DFT results

## InGaZnO4 in a low-density amorphous state at 5.53 g/cm³, O atom (of a hydroxyl; neighbours Zn at 2.05 Å (which has 3 O), In at 2.14 Å (5 O); H at 0.973 Å; 0.97 Å from the defect) at interstitial H (charge -1; as a hydroxyl; nearest metals Zn at 2.6 Å, In at 2.8 Å, Ga at 2.9 Å, Ga at 2.9 Å and In at 3.1 Å)
r2SCAN ΔSCF results
remark: a learned potential made the glass; it may ionize in a larger cell; metals trap two of the electrons, and in HSE06 such forms are almost never as stable as charge +1; without the cell's charged background, about 0.2 eV higher per unit of positive charge
core-level O 1s binding-energy shift (relative to its element's mean in the defect-free film): 0.18 eV

## amorphous Si3N4, reaction Si-N + H2 → Si-H + H-N of one molecule with one Si-N bond, at one 1.75 Å bond picked as typical, with the attacked Si bonded to 4 N, and the leaving N to 3 Si at angles of 113° and 123° to the bond
PBE0-D3(BJ) on r2SCAN+rVV10 geometries results
remark: barely checked against measurements; a learned potential made the glass; probably about 0.2 eV too low, to judge by coupled cluster on molecules; the attacked bond doesn't fully break
transition-state energy (relative to the free gas and the empty glass): 2.25 eV
activation barrier (from the molecule's lowest state beside the bond): 1.46 eV

## CH3CCH adsorbed on Ni-terminated δ-Ni2Si(100) (axes b < a < c)
rev-vdW-DF2 results
remark: this method missed its lab check on binding energies
harmonic free energy of adsorption at 10 Pa (200 °C): -0.69 eV
harmonic free energy of adsorption at 10 Pa (300 °C): -0.42 eV
harmonic free energy of adsorption at 10 Pa (400 °C): -0.16 eV

## solid W(NtBu)2(py)2Cl2, molecular crystal, space group Pna21, 4 formula units per primitive cell
rev-vdW-DF2 results
remark: this method missed its lab check on differences between like compounds; this functional's sublimation energies depend on the pseudopotentials
static sublimation energy (no vibrations): 155.4 kJ/mol
sublimation enthalpy at 298 K (estimated as the static energy minus 2RT): 150.5 kJ/mol
energy to separate the crystal into unrelaxed molecules: 164.4 kJ/mol
energy change of a free molecule on relaxing from its shape in the crystal: -8.9 kJ/mol